First-principles data

1. LuSF (R-3m), Zr substituting for Lu (next to 6 S), 12.5% Zr: RPBE (remark: doubtful: the moment doesn't fit the electron count, so bands are partly filled on this k-mesh) net magnetic moment of the simulation cell (spin only) 0.780 Bohr magnetons, maximum spin magnetic moment on a single atom 0.323 Bohr magnetons
2. HfO14SnTi2Y4 (C2/m): r2SCAN meta-GGA ΔEf -3.6 eV/atom
3. theta-Al2O3 (C2/m), (001) surface, 21.9 Å film: DFT (PBE) E_vac − E_VBM 6.6 eV
4. CGeSi2 (R3m), neutral C on the Ge site (C_Ge), 28-atom cell: r2SCAN meta-GGA average outward movement of the atoms coordinating the defect site -0.304 Å, largest atomic shift in the host crystal 0.304 Å
5. PtS2Se2Sn (Pm), 2D slab, 1 layer: PET-MAD-S 1.6+D3(BJ) (machine-learned potential) cleavage energy 0.4 J/m2
6. hcp Cs, (0001) surface, 8.8 Å film: r²SCAN+D3(BJ) (remark: doubtful: it includes the strain energy of another functional's geometry) surface energy 0.1 J/m2
7. B20 MnSi (P213): DFT-LDA near-Fermi-level density of states (DOS, window half-width ≈ 0.2 eV) 0.910 states/eV per atom, spin polarization near the Fermi level -11.92 %, maximum spin magnetic moment on a single atom 0.681 Bohr magnetons [expt.: ordered moment = 0.4 μB (B20, for Mn, approximate, low-temperature helical phase)]
8. CSi (P63/mmc), (10-10) surface, 12.5 Å film: DFT (PBE) WF 5.9 eV [expt.: CSi (6H, P63mc): work function = 4.7 eV (300 K, n-type)]
9. CoIr2 (P-3m1), (0001) surface, 6.4 Å film: RPBE (remark: doubtful) total magnetic moment per atom 0.9 Bohr magnetons per atom
10. ordered K0.5Rb1.5Pd3Te4 (C2): DFT (PBE) electron band mass 0.52 m_e
11. Al4PAsSb2 (Cm), (010) surface, 10.4 Å film: HSE06 hybrid DFT E_vac − E_VBM 5.4 eV
12. HfZrN2 (R-3m), Pb substituting for Zr, 1 in 7: r2SCAN meta-GGA near-Fermi-level density of states (DOS, window half-width ≈ 0.4 eV) 0.268 states/eV per atom
13. beta-InSe, 2D slab, 2 layers: DFT-LDA E_vac − E_VBM 5.8 eV
14. MgGeAsP (I212121): DFT (PBE) direction-averaged hole mass mh (harmonic mean) 0.201 m_e, enthalpy of mixing ΔH_mix from the I-42d end members MgGeP2 and MgGeAs2 4.895 meV per atom
15. ordered MgS0.75Se0.125Te0.125 (Cm): DFT (PBEsol) ΔEf -1.3 eV/atom
16. CMo2 (Pbcn), (010) surface, 6.0 Å film: DFT (PBE) near-Fermi-level density of states (DOS, window half-width ≈ 0.2 eV) 0.771 states/eV per atom